- bare W(110), WCl5 adsorbed on a full inhibitor layer of butanethiol (bound by BuSH → C4H9* + S* + ½ H2; 2.7 per nm²), less one molecule per cell,, 1.48 nm² cell: r2SCAN+rVV10 shortest distance from the molecule's Cl to the surface's W 2.49 Å, shortest distance from the molecule's W to the surface's W 2.59 Å, height of the precursor's W above the undisturbed layer's top heavy atom -2.2 Å, net Bader charge of the adsorbed molecule -1.72 e
- Si$_{46}$N$_{32}$C$_{26}$H$_{28}$ model of a-SiCN:H at 21 at% H, one He atom, min.-energy site, 1 cell, d(center–nearest atom) = 2.59 Å in pristine glass, min. contact d(He···H) = 2.59 Å: rev-vdW-DF2 on r2SCAN+rVV10 geometries (remark: not checked against measurements; the glass is a bond-switching model) solution energy (from the free gas, negative if bound) -0.07 eV
- InGaZnO4 in P2/m, Li on Zn's site next to Si on Ga's site, Ga and Zn ordered in rows, charge 0, C1 symmetry, local vibrational mode: the 3rd highest of 4, mostly of atoms other than the defect's Si: r²SCAN (remark: its lab check passed, but had no case like this) harmonic wavenumber 806 cm-1, harmonic wavenumber (³⁰Si in place of ²⁸Si at the defect's Si) 804 cm-1
- hydroxylated α-cristobalite SiO$_{2}$(101) (single silanols, 4.9 OH/nm²), Ru atom (in C8H8O2Ru; bonded to 6 C, and to O of the surface) of the adsorbed product of the step Ru(chd)(CO)3 → Ru(chd)(CO)2* + CO (chd = 1,3-cyclohexadiene), surface concentration Γ = 0.61 nm⁻²: HSE06 ΔSCF on r2SCAN+rVV10 geometries (remark: not checked against measurements; the product may have lower forms; less sure for a transition metal in a compound) core-level Ru 3d5/2 binding-energy shift (relative to Ru bonded to 7 C in gaseous Ru(chd)(CO)3) -0.93 eV